Calculated properties

Compound; Space group; System; Theory; Remark; Ionisation energy [eV]
CsCNSe; Pnma; (0 1 0) face, slab thickness = 15.9 Å; WC; -; 5.0
CsYbS2; R-3m; (11-20) face, slab thickness = 5.9 Å; DFT-HSE06; 4f levels left out; 4.4
RbNdO2; R-3m; (11-20) face, slab thickness = 3.6 Å; DFT-r2SCAN; -; 2.5
Pb2CdSnTe4; P4mm; (1 1 0) face, slab thickness = 9.5 Å; DFT (LDA); -; 4.6
MgLa2IrO6; P21/c; (010) surface, 8.4 Å film; DFT-HSE06; -; 5.3
SrAuAs; I4_1md; (1 1 0) face, slab thickness = 6.2 Å; DFT-HSE06; -; 3.9
Rb2Te5; C2/m; (0 0 1) face, slab thickness = 15.3 Å; HSE12; -; 3.8
BeSe; -; sheet; DFT-r2SCAN; -; 6.1